DFT results

## amorphous In-Zn oxide (In:Zn = 5:1), In atom (neighbours O at 2.07, 2.12, 2.12 and 2.28 Å; H at 1.98 and 2.10 Å; nearest metal Zn at 3.14 Å; 1.98 Å from the defect) at an O vacancy holding two H (charge 0; as two H on metals; the missing O was bonded to 3 In; nearest metals In at 2.0 Å, In at 2.1 Å, In at 2.3 Å, In at 2.8 Å and In at 3.3 Å)
HSE06 ΔSCF on r2SCAN geometries results
remark: not checked against measurements; a learned potential made the glass
core-level In 3d binding-energy shift (relative to its element's mean in the defect-free film): 0.29 eV

## CuAu-I ordered In0.5Ga0.5As (P-4m2), Ga-on-As antisite defect (Ga_As), In and Ga in alternate (001) planes (the real alloy is mostly random), charge 0, atom: In with 3 As at 2.61 to 2.74 Å and 1 Ga at 2.75 Å, 2.7 Å from the defect
PBEsol ΔSCF on r2SCAN geometries results
remark: such values missed their lab check, which had only other elements; one k-point can split like atoms by about 0.3 eV; less sure, as charge may have moved towards the hole
core-level In 3d binding-energy shift (relative to the perfect crystal): -0.14 eV

## bixbyite indium(III) oxide, F interstitial (F_i), charge -1, atom: In with 6 O at 2.15 to 2.32 Å and 1 F at 2.23 Å, 2.2 Å from the defect
r2SCAN ΔSCF results
remark: such values missed their lab check, which had only other elements
core-level In 3d binding-energy shift (relative to the same site in the perfect crystal): -0.33 eV
core-level In 3d binding-energy shift (relative to the mean over In's sites in the perfect crystal): -0.32 eV
initial-state part of the In 3d shift (relative to the same site in the perfect crystal): -0.38 eV
final-state (screening) part of the In 3d shift (relative to the same site in the perfect crystal): 0.05 eV

## non-crystalline InGaZnO4, In atom (with a share of the trapped electrons; neighbours O at 2.06, 2.20 and 2.25 Å; nearest metal Zn at 2.48 Å; 4.01 Å from the defect) at interstitial H (charge -1; as a hydroxyl; nearest metals Zn at 2.2 Å, Zn at 2.4 Å, In at 2.8 Å, Ga at 2.9 Å and Zn at 3.1 Å)
LAK ΔSCF on r2SCAN geometries results
remark: not checked against measurements; a learned potential made the glass; metals trap two of the electrons, and in HSE06 such forms are almost never as stable as charge +1; includes a lasting rearrangement of the glass; without the cell's charged background, about 0.2 eV higher per unit of positive charge
core-level In 3d binding-energy shift (relative to its element's mean in the defect-free film): -0.51 eV

## amorphous indium gallium zinc oxide with an atomic ratio of In:Ga:Zn = 4:1:1, In atom (neighbours O at 2.02, 2.11 and 2.21 Å; H at 1.75 Å; nearest metal In at 3.19 Å; 1.75 Å from the defect) at an O vacancy holding one H (charge -1; as H on metal; the missing O was bonded to 3 In and 1 Ga; nearest metals In at 2.2 Å, In at 2.2 Å, Ga at 2.6 Å, In at 2.9 Å and In at 3.0 Å)
r2SCAN ΔSCF results
remark: not checked against measurements; a learned potential made the glass; metals trap two of the electrons, and in HSE06 such forms are almost never as stable as charge +1; includes a lasting rearrangement of the glass; without the cell's charged background, about 0.2 eV higher per unit of positive charge
core-level In 3d binding-energy shift (relative to its element's mean in the defect-free film): 0.21 eV

## amorphous In-Zn oxide (In:Zn = 1:1), In atom (with a share of the trapped electrons; neighbours O at 2.12, 2.13, 2.17, 2.23 and 2.28 Å; nearest metal Zn at 2.82 Å; 2.1 Å from the defect) at an O vacancy (charge 0; the missing O was bonded to 3 In and 1 Zn; nearest metals Zn at 1.9 Å, In at 2.1 Å, In at 2.2 Å, In at 2.7 Å and Zn at 3.3 Å)
HSE06 ΔSCF on r2SCAN geometries results
remark: not checked against measurements; a learned potential made the glass; the structure isn't a minimum in HSE06; it may ionize in a larger cell
core-level In 3d binding-energy shift (relative to its element's mean in the defect-free film): -0.43 eV

## amorphous indium gallium zinc oxide with an atomic ratio of In:Ga:Zn = 3:1:1, In atom (neighbours O at 2.12, 2.14, 2.15, 2.22 and 2.34 Å; H at 1.80 Å; nearest metal Zn at 3.10 Å; 1.8 Å from the defect) at interstitial H (charge -1; as H on metal; nearest metals In at 1.8 Å, In at 2.2 Å, Ga at 2.9 Å, In at 3.0 Å and Zn at 3.7 Å)
r2SCAN ΔSCF results
remark: not checked against measurements; a learned potential made the glass; usually not the lowest form at this charge; includes a lasting rearrangement of the glass; without the cell's charged background, about 0.2 eV higher per unit of positive charge
core-level In 3d binding-energy shift (relative to its element's mean in the defect-free film): -0.45 eV

## amorphous In-Ga-Zn oxide (In:Ga:Zn = 5:1:6), In atom (with a share of the trapped electrons; neighbours O at 2.18, 2.19 and 2.21 Å; nearest metal Zn at 2.62 Å; 5.62 Å from the defect) at interstitial H (charge -1; as a hydroxyl; nearest metals Zn at 2.3 Å, Zn at 2.3 Å, Zn at 2.5 Å, In at 2.6 Å and Ga at 2.7 Å)
r2SCAN ΔSCF results
remark: not checked against measurements; a learned potential made the glass; it may ionize in a larger cell; metals trap two of the electrons, and in HSE06 such forms are almost never as stable as charge +1; includes a lasting rearrangement of the glass; without the cell's charged background, about 0.2 eV higher per unit of positive charge
core-level In 3d binding-energy shift (relative to its element's mean in the defect-free film): -0.56 eV

## amorphous indium gallium zinc oxide with an atomic ratio of In:Ga:Zn = 2:1:1, In atom (neighbours O at 2.01, 2.10, 2.16, 2.32 and 2.45 Å; nearest metal In at 3.08 Å), quenched sample no. 3, free of defects
LAK ΔSCF on r2SCAN geometries results
remark: not checked against measurements; a learned potential made the glass
core-level In 3d binding-energy shift (relative to its element's mean in the defect-free film): 0.73 eV

## amorphous InGaZnO4 with an amorphous SiO2 overlayer (model #2), In atom (bonded to 5 O at 2.12 to 2.19 Å and 1 F at 2.36 Å; bonded to the added F; 1.8 Å into the amorphous InGaZnO4 from the interface) at an O vacancy with added 2 F (charge 0; 1.5 Å into the amorphous InGaZnO4 from the interface) in a stack
PBEsol ΔSCF on HSE06 geometries results
remark: atoms' shifts narrowly missed their lab check; one small model of the interface; includes a wider rearrangement of the stack
core-level In 3d binding-energy shift (relative to the mean line inside the amorphous InGaZnO4 without the defect): 0.65 eV
initial-state part of the In 3d shift (relative to the mean line inside the amorphous InGaZnO4 without the defect): 0.49 eV
final-state (screening) part of the In 3d shift (relative to the mean line inside the amorphous InGaZnO4 without the defect): 0.16 eV

## a-In-Ga-O (cation ratio In:Ga = 2:1), In atom (with a share of the trapped electrons; neighbours O at 2.17, 2.18 and 2.19 Å; nearest metal In at 2.90 Å; 3.46 Å from the defect) at interstitial H (charge -1; as a hydroxyl; nearest metals Ga at 2.4 Å, In at 2.6 Å, In at 2.6 Å, Ga at 2.8 Å and In at 2.9 Å)
HSE06 ΔSCF on r2SCAN geometries results
remark: not checked against measurements; a learned potential made the glass; metals trap two of the electrons, and in HSE06 such forms are almost never as stable as charge +1; without the cell's charged background, about 0.2 eV higher per unit of positive charge
core-level In 3d binding-energy shift (relative to its element's mean in the defect-free film): -0.18 eV

## amorphous In-Ga-Zn oxide (In:Ga:Zn = 5:1:3), In atom (with a share of the trapped electrons; neighbours O at 2.15, 2.17, 2.19 and 2.36 Å; nearest metal In at 3.11 Å; 3.06 Å from the defect) at interstitial H (charge -1; as a hydroxyl; nearest metals Zn at 2.4 Å, In at 2.6 Å, In at 2.7 Å, In at 2.7 Å and In at 2.8 Å)
r2SCAN ΔSCF results
remark: not checked against measurements; a learned potential made the glass; it may ionize in a larger cell; metals trap two of the electrons, and in HSE06 such forms are almost never as stable as charge +1; without the cell's charged background, about 0.2 eV higher per unit of positive charge
core-level In 3d binding-energy shift (relative to its element's mean in the defect-free film): -0.62 eV

## HfO2 on the In-terminated InP(001) surface, In atom (bonded to 1 H at 1.72 Å, 1 O at 2.16 Å and 2 P at 2.55 to 2.56 Å; 0.5 Å into the InP from the interface) in a stack
HSE06 ΔSCF results
remark: atoms' shifts narrowly missed their lab check; one small model of the interface
core-level In 3d binding-energy shift (relative to the mean line inside the InP): 0.16 eV

## amorphous indium gallium zinc oxide with an atomic ratio of In:Ga:Zn = 4:2:3, In atom (neighbours O at 2.10, 2.13, 2.21, 2.21, 2.23 and 2.36 Å; nearest metal Zn at 2.98 Å), quenched sample no. 4, free of defects
LAK ΔSCF on r2SCAN geometries results
remark: not checked against measurements; a learned potential made the glass
core-level In 3d binding-energy shift (relative to its element's mean in the defect-free film): 0.02 eV

## amorphous indium gallium zinc oxide with an atomic ratio of In:Ga:Zn = 1:1:2, In atom (neighbours O at 2.05, 2.14, 2.15, 2.16, 2.29 and 2.48 Å; nearest metal Zn at 2.98 Å), quenched sample no. 5, free of defects
r2SCAN ΔSCF results
remark: not checked against measurements; a learned potential made the glass
core-level In 3d binding-energy shift (relative to its element's mean in the defect-free film): -0.16 eV

## amorphous In3GaZn2O8 with an amorphous HfO2 overlayer, In atom (bonded to 5 O at 2.09 to 2.18 Å; 1.5 Å into the amorphous In3GaZn2O8 from the interface) in a stack
PBEsol ΔSCF on HSE06 geometries results
remark: atoms' shifts narrowly missed their lab check; one small model of the interface
core-level In 3d binding-energy shift (relative to the mean line inside the amorphous In3GaZn2O8): 0.02 eV
initial-state part of the In 3d shift (relative to the mean line inside the amorphous In3GaZn2O8): 0.06 eV
final-state (screening) part of the In 3d shift (relative to the mean line inside the amorphous In3GaZn2O8): -0.04 eV